Mg2ZrTiO6 in R3, No. 146 (+2.4% (11-20) biaxial strain) was studied in r2SCAN, where its lattice constant c equals 28.67 Å, its crystallographic density D_x equals 4.229 g/cc, its ⟨d_NN⟩ equals 1.970 Å, its shortest O–neighbor distance in the first coordination shell equals 1.871 Å, its maximum first-shell bond length around oxygen equals 2.281 Å and its strain perpendicular to the (11-20) plane equals -1.807 %.